DFT results

DFT-PBEsol run on (101) surface of α-cristobalite SiO₂ with 4.9 Q³ silanols/nm², band of the Si-O stretch of OH bonded to Si (mixed with the motion of the slab's own bonds; one mode per cell) at the reacting site before the step O-SiH2I* + H2O → O-SiH2(OH)* + HI (earlier: SiH2I2 binds at O-H and loses I as HI), 1.6 nm² per periodic cell (remark: not checked against measurements) finished: IR intensity per cell with the field normal to the surface = 44 km/mol
DFT-PBEsol run on bare Si(001)-2×1, band of the scissor of AsH2 bonded to Si (one mode per cell) at the reacting site after the step AsH3(g) → AsH2* + H* (at the two atoms of one dimer (bare Si and bare Ge)), 2.4 nm² per periodic cell (remark: not checked against measurements; the product may have lower forms; rough, from few k-points) finished: per-cell infrared absorption intensity summed over x and y in the surface plane = 35 km/mol